Computed values

At the hybrid DFT (HSE06) level, a pair made of N replacing O and Ca replacing Ga in β-gallium sesquioxide shows a metastable (3+/2+) thermodynamic transition level above the valence band edge of 1.24 eV, a metastable (3+/2+) thermodynamic transition level below the conduction band edge of 2.94 eV, a metastable (0/1-) thermodynamic transition level above the valence band edge of 2.20 eV and a metastable (0/1-) thermodynamic transition level below the conduction band edge of 1.99 eV.

At the hybrid DFT (HSE06) level, a pair made of interstitial Cu and Mg replacing Hf in monoclinic hafnium(IV) oxide shows a metastable (1-/2-) thermodynamic transition level above the valence band edge of 5.59 eV, a metastable (1-/2-) thermodynamic transition level below the conduction band edge of 0.10 eV, a metastable (2-/3-) thermodynamic transition level above the valence band edge of 5.08 eV and a metastable (2-/3-) thermodynamic transition level below the conduction band edge of 0.61 eV.

At the DFT (r2SCAN) level, a pair made of C replacing O and C replacing O in monoclinic zirconium(IV) oxide (remark: a level of C_O–C_O may be missing) shows a metastable (5+/4+) thermodynamic transition level above the valence band edge of 0.35 eV, a metastable (4+/3+) thermodynamic transition level above the valence band edge of 2.52 eV, a metastable (3+/2+) thermodynamic transition level above the valence band edge of 0.46 eV, a metastable (0/1-) thermodynamic transition level above the valence band edge of 3.26 eV, a metastable (1-/2-) thermodynamic transition level above the valence band edge of 3.35 eV and a metastable (3-/4-) thermodynamic transition level above the valence band edge of 2.91 eV.

According to DFT (r2SCAN), F on O's site next to a vacancy of Hf in HfZrO4 (Pc) (an ordered alloy) (remark: the host may rearrange around F_O–v_Hf(0); F_O–v_Hf can rearrange into a lower defect) has a metastable (0/1-) thermodynamic transition level above the valence band edge of 0.97 eV.

According to DFT (r2SCAN), a pair made of N replacing O and Ge replacing Al in α-aluminum(III) oxide has a metastable (3+/2+) thermodynamic transition level above the valence band edge of -0.27 eV, a metastable (0/1-) thermodynamic transition level above the valence band edge of 5.72 eV and a metastable (1-/2-) thermodynamic transition level above the valence band edge of 5.58 eV.